Task: estimate the rev-vdW-DF2 result for a cluster of 6 Nb atoms on α-cristobalite SiO2(101) terminated by 2.4 OSi(CH3)3 and 2.4 OH groups per square nanometer (putative global minimum, unreacted with the surface) (remark: the same calculation in r2SCAN+rVV10 missed its lab check; may include a change of the surface itself; an atom lies within the surface; rests on an intact structure that is metastable against reacting with the surface; a cluster reacted with the surface in this method; the flat form isn't level).
Answer: ΔE per atom relative to bulk metal 2.63 eV and fragmentation energy into adsorbed clusters of 3 and 3 atoms 5.80 eV